Simulation summary

CaInO2Cl (C2/m), neutral Cl vacancy, 30-atom cell, from the pure elements by PBEsol => formation energy 3.75 eV
Fe2AgS3, (001)-cut slab, thickness of about 11 Å, with substitution of the outermost S by Te by PBEsol (remark: doubtful) => work function 4.84 eV
Hf2WTiC4 (#160), neutral V_C defect (next to 3 Hf and 3 Ti), 32-atom host supercell by r2SCAN+SOC => density of states within about 0.4 eV of the Fermi level 0.253 states/eV per atom
ordered W0.5Mo0.5Pt2 (#123), (110) surface plane, film 3.9 angstroms in thickness by HISS+SOC => work function 5.04 eV
Fe3Al (#139) by PBEsol => density of states within about 0.4 eV of the Fermi level 1.021 states/eV per atom, spin polarisation near the Fermi level -24.15 %, largest spin moment on one atom 2.354 μB; vs lab value: Fe3Al (phase not stated): ordered moment 1.46 μB (for Fe, Fe_A site, simple-cubic sublattice, neutron diffraction)
ordered AlP0.25As0.75 (#115), Cd_Al defect (next to 4 As), 1/16 substitution by SevenNet-l3i5 (machine-learned potential) => substitution energy 0.91 eV
PdGeSe4 (#10) by HSE06+D3(BJ) => density of states within about 0.2 eV of the Fermi level 0.119 states/eV per atom
PtAu (#59) by r²SCAN => bulk modulus 203 GPa
TmPtP (#187), neutral P_Pt defect, 24-atom supercell, elemental reference states by PET-OMat-S (machine-learned potential) => formation energy 2.07 eV
RuPS (#14), (100) surface plane, film 5.3 angstroms in thickness by HISS+SOC => calculated band gap 0.67 eV
ScZr2Zn5 (#139), (100) surface plane, film 11.1 angstroms in thickness by HISS (remark: doubtful: it includes the strain energy of another functional's geometry) => surface energy 1.65 J/m²
VCr4Al (#123) by PBEsol => lattice constant a 2.881 Å, lattice constant c 8.700 Å, density 6.576 g/cm³, mean distance to the nearest neighbour 2.450 Å, shortest distance between two atoms 2.397 Å
ScAl2N3 (#156), neutral V_N defect (site 4 of 6), 48-atom host supercell by PBEsol (remark: doubtful) => net spin moment of the cell 0.125 μB, largest spin moment on one atom 0.013 μB
CrN (#139), Ti_Cr defect, 1/16 substitution by TASK (remark: doubtful: the moment doesn't fit the electron count, so bands are partly filled on this k-mesh) => net spin moment of the cell 3.166 μB, largest spin moment on one atom 2.963 μB
ZnInF5 (#15) by HSE06 => calculated widest gap near the Fermi level 5.469 eV, calculated gap between filled and empty levels 5.469 eV
CrB-type YGe (#63), (100) surface plane, film 8.5 angstroms in thickness by optPBE-vdW => density of states within about 0.2 eV of the Fermi level 0.904 states/eV per atom